[r2SCAN+D3(BJ)] SiH in P-3m1, trigonal: lowest zone-centre optic mode frequency (negative when imaginary) = 398.3 cm^-1
[PBEsol] MgTaO3 in Pm-3m, cubic: lowest zone-centre optic mode frequency (negative when imaginary) = -176.5 cm^-1
[PBE] zinc blende AgBr, +1% isotropic strain within the (001) plane: lowest zone-centre optic mode frequency (negative when imaginary) = 93.10 cm^-1
[r2SCAN] HfZrO4 in P-4m2, tetragonal: lowest zone-centre optic mode frequency (negative when imaginary) = 78.25 cm^-1, relative permittivity εr (electronic contribution, averaged over directions) = 4.902, mean long-wavelength refractive index = 2.214, ne − no = -0.120
[MACE-MPA-0 (machine-learned potential)] PdSb2 in Pa-3, cubic: lowest zone-centre optic mode frequency (negative when imaginary) = 54.72 cm^-1
[MACE-MPA-0 (machine-learned potential)] Pd4GeSi3 in R3, rhombohedral: lowest zone-centre optic mode frequency (negative when imaginary) = 69.28 cm^-1
[r2SCAN] 2H delafossite CuAlO2: lowest zone-centre optic mode frequency (negative when imaginary) = 76.73 cm^-1
[PBE+D3(BJ)] TiPtS2Se2 in P2/m, monoclinic, same cell size and shape as SnPtS2Se2: lowest zone-centre optic mode frequency (negative when imaginary) = -113.9 cm^-1
[PBE] Mg2ZnO3 in P-3m1: lowest zone-centre optic mode frequency (negative when imaginary) = 132.8 cm^-1
[PET-OMat-S+D3(BJ) (machine-learned potential)] zinc blende InP, biaxially strained by +2% in the (001) plane, cell otherwise fixed: lowest zone-centre optic mode frequency (negative when imaginary) = 280.3 cm^-1
[PET-OMat-S (machine-learned potential)] Mn2AlNbS6 in R3, rhombohedral: lowest zone-centre optic mode frequency (negative when imaginary) = 50.23 cm^-1
[PET-OMAD-S (machine-learned potential)] Sn2Ge3SiN8 in Cm, monoclinic: lowest zone-centre optic mode frequency (negative when imaginary) = 128.6 cm^-1
[SevenNet-0 (machine-learned potential)] wurtzite InAs: lowest zone-centre optic mode frequency (negative when imaginary) = 43.98 cm^-1
[SevenNet-l3i5 (machine-learned potential)] Ba2ZrNbO6 in Fm-3m: lowest zone-centre optic mode frequency (negative when imaginary) = 90.04 cm^-1
[MACE-MPA-0 (machine-learned potential)] CdZn3SeTe3 in P3m1, trigonal, pressure: 3 GPa: lowest zone-centre optic mode frequency (negative when imaginary) = 23.95 cm^-1
[PET-MAD-S 1.6 (machine-learned potential)] Al3P2As in Pmm2, orthorhombic, [001]–[100] shear strain: +2.4%: lowest zone-centre optic mode frequency (negative when imaginary) = 76.82 cm^-1
[PBEsol] SbI3, sheet: lowest zone-centre optic mode frequency (negative when imaginary) = 28.40 cm^-1
[MACE-MPA-0 (machine-learned potential)] Ta2Si3C5 in R3m: lowest zone-centre optic mode frequency (negative when imaginary) = 38.64 cm^-1
[SevenNet-l3i5 (machine-learned potential)] half-Heusler MgNiBi: lowest zone-centre optic mode frequency (negative when imaginary) = 141.9 cm^-1
[MACE-MPA-0+D3(BJ) (machine-learned potential)] CdZnSSe in R3m, rhombohedral: lowest zone-centre optic mode frequency (negative when imaginary) = 45.68 cm^-1
[PET-OMat-S (machine-learned potential)] Ti6SeS5 in P-6m2: lowest zone-centre optic mode frequency (negative when imaginary) = 89.17 cm^-1
[PBEsol] YScN2 in P-3m1: lowest zone-centre optic mode frequency (negative when imaginary) = 92.55 cm^-1
[r2SCAN] MgCd in Fd-3m, cubic: lowest zone-centre optic mode frequency (negative when imaginary) = 94.46 cm^-1
[LDA] MnFe2 in P-3m1, trigonal, -3% isotropic strain within the (0001) plane: lowest zone-centre optic mode frequency (negative when imaginary) = 170.6 cm^-1
[rev-vdW-DF2] WSeTe in P-3m1, trigonal: lowest zone-centre optic mode frequency (negative when imaginary) = 22.73 cm^-1
[GFN1-xTB (tight binding)] alpha-Ti, +2.25% strain along [0001], no Poisson relaxation: lowest zone-centre optic mode frequency (negative when imaginary) = 145.8 cm^-1
[SevenNet-0 (machine-learned potential)] Ca2AgInO4 in P4/mmm, tetragonal: lowest zone-centre optic mode frequency (negative when imaginary) = -162.4 cm^-1
[MEAM (force field)] rock salt TiN, -1.5% isotropic strain within the (001) plane: lowest zone-centre optic mode frequency (negative when imaginary) = 507.6 cm^-1
[MACE-MPA-0 (machine-learned potential)] GaAl2N2As in Imm2, orthorhombic: lowest zone-centre optic mode frequency (negative when imaginary) = 125.7 cm^-1
[SevenNet-0 (machine-learned potential)] Pd2CoNi in P-6m2, hexagonal: lowest zone-centre optic mode frequency (negative when imaginary) = 57.35 cm^-1
[revPBE+D3(BJ)-ATM] h-ScN in P6_3/mmc, hexagonal, under uniaxial strain of -2% in the [0001] direction: lowest zone-centre optic mode frequency (negative when imaginary) = 283.0 cm^-1
[SevenNet-l3i5 (machine-learned potential)] Hf3Co3Ge2Si in P-6: lowest zone-centre optic mode frequency (negative when imaginary) = 73.58 cm^-1